HSE06 gives polar orthorhombic HfO₂ (space group 29) with cation-site Mg at 6.25% and compensating O vacancies on 3.12% of the O sublattice (cell and ions relaxed to zero stress, single Hf₃₀Mg₂O₆₂ SQS cell) (remark: not checked against measurements) a calculated bandgap energy (counting any defect levels) of 5.48 eV.
HSE06 gives the tetragonal P42/nmc phase of Hf₀.₅Zr₀.₅O₂ with Al on 6.25% of the cation sublattice, 1.56% of O sites vacant for charge compensation and a further 1.56% vacant without compensation (cell and ions relaxed to zero stress, single Hf₁₅Zr₁₅Al₂O₆₂ SQS cell) (remark: not checked against measurements; the tetragonal cell is distorted, and is tetragonal only on average) a calculated bandgap energy (counting any defect levels) of 2.26 eV.
LDA predicts that wurtzite-phase Al₀.₈₃Sc₀.₁₇N in which 2.08% vacancies on the cation sublattice are compensated by 2.08% vacancies on the nitrogen sublattice (cell and ions relaxed to zero stress, single Al₃₉Sc₈N₄₇ SQS cell) (remark: the same calculation in HSE06 missed its lab check) has a calculated bandgap energy (counting any defect levels) of 1.07 eV.
LDA gives Hf₀.₅Zr₀.₅O₂:Sr (3.12 cat%) in the monoclinic P21/c phase with compensating V_O on 1.56% of sites (Zr₁₆Hf₁₅SrO₆₃ SQS supercell, one configuration, matched to the polar phase's (111) plane at +1% biaxial strain, own lowest-energy orientation) (remark: not checked against measurements) a calculated bandgap energy (counting any defect levels) of 3.51 eV.
HSE06 on r2SCAN+rVV10 geometries predicts that zinc-blende-type Al₀.₇₅Sc₀.₂₅N alloyed with Y at a cation fraction of 2.08% (cell and ions relaxed to zero stress, single Al₃₅Sc₁₂YN₄₈ SQS cell) (remark: this method missed its lab check) has a calculated bandgap energy (counting any defect levels) of 4.00 eV.
HSE06 on r2SCAN+rVV10 geometries gives orthorhombic Pca2_1 HfO₂:Y (6.25% of cation sites) with compensating vacancies on 1.56% and additional uncompensated vacancies on 1.56% of the O sites (zero external stress, single Hf₃₀Y₂O₆₂ SQS cell, concerted ferroelectric switching by O migration across the cation layers via Pbcm) a calculated bandgap energy (at the transition state) of 1.80 eV.
HSE06 on r2SCAN+rVV10 geometries gives rutile TiO2 with 1 Zr for Ti in 8 formula units ((110) film clamped to the lattice of MoO2, space group Cm) (remark: not checked against measurements; for one orientation of the dopants) a calculated bandgap energy of 3.68 eV.
LDA gives tetragonal (P42/nmc) ZrO₂ co-doped with 6.25 at.% Ba and 6.25 at.% W (cation basis) (cell and ions relaxed to zero stress, single Zr₂₈Ba₂W₂O₆₄ SQS cell) (remark: not checked against measurements; the tetragonal cell is distorted, and is tetragonal only on average) a calculated bandgap energy (counting any defect levels) of 2.79 eV.
HSE06 on r2SCAN+rVV10 geometries predicts that the polar Pca2₁ phase of ZrO₂ with 3.12 cat.% Ce (zero external stress, single Zr₃₁CeO₆₄ SQS cell, concerted ferroelectric switching by O migration across the cation layers via Pbcm) has a calculated bandgap energy (at the transition state) of 4.06 eV.
HSE06 on r2SCAN+rVV10 geometries predicts that layered hexagonal (held flat) Al0.67Sc0.33N with B on 12.5% of the cation sites (stress-free, one quasi-random Al26Sc16B6N48 cell) (remark: this method missed its lab check) has a calculated bandgap energy (counting any defect levels) of 2.79 eV.
HSE06 on r2SCAN+rVV10 geometries predicts that w-GaN:Gd with Gd at 50% of cation sites (cell relaxed to zero stress, single Ga₂₄Gd₂₄N₄₈ SQS, all units switched together via the layered hexagonal phase) (remark: 4f levels left out) has a calculated bandgap energy (at the transition state) of 2.05 eV.
HSE06 on r2SCAN+rVV10 geometries predicts that an α-In₂Se₃ homobilayer in the AbBcA BaCcB configuration with both tetrahedrally coordinated sides at the outer surfaces (under a normal load of 4 GPa, stacking sequence read from the bottom, uppercase = anion) (remark: not checked against measurements; a layer's own planes slip at some shifts, so it may keep its form only by symmetry) has a calculated bandgap energy of 1.07 eV.
r2SCAN gives Hf₀.₅Zr₀.₅O₂ (Pbcn, SG 60) with cobalt at 3.12% of cation sites, charge neutrality being kept by oxygen vacancies at 1.56% of oxygen sites (cell and ions relaxed to zero stress, single Zr₁₆Hf₁₅CoO₆₃ SQS cell) (remark: not checked against measurements) a calculated bandgap energy (counting any defect levels) of 1.99 eV.
HSE06 on r2SCAN+rVV10 geometries gives rutile TiO₂ with 4 Al_Ti and 2 V_O per 12-f.u. cell (lowest arrangement found, stress-free, space group Pmma) (remark: not checked against measurements) a calculated bandgap energy of 3.75 eV.
HSE06 on r2SCAN+rVV10 geometries gives Nb- and N-doped o-ZrO₂ (Pca2₁), Nb on 3.12% of cation sites and N on 1.56% of anion sites (zero external stress, single Zr₃₁NbO₆₃N SQS cell, concerted ferroelectric switching by O migration across the cation layers via Pbcm) a calculated bandgap energy (at the transition state) of 4.68 eV.
HSE06 on r2SCAN+rVV10 geometries predicts that wz-AlN with Y on 16.7% of all cation sites, added plane by plane to adjacent (0001) layers (no external stress, supercell composition Al₄₀Y₈N₄₈) (remark: this method missed its lab check) has a calculated bandgap energy (counting any defect levels) of 4.01 eV.